DFT results

Task: estimate the r²SCAN result for La$_{2}$MgGa$_{3}$Al$_{4}$ in P$\bar{4}$m2, #115.
Answer: λ at the reflectance dip 600 nm and dip reflectance 56 %

Q: What does r²SCAN give for Sr$_{2}$Cu$_{6}$P$_{3}$ in P$\bar{6}$2m, #189?
A: The λ at the reflectance dip is 520 nm and the dip reflectance is 35 %.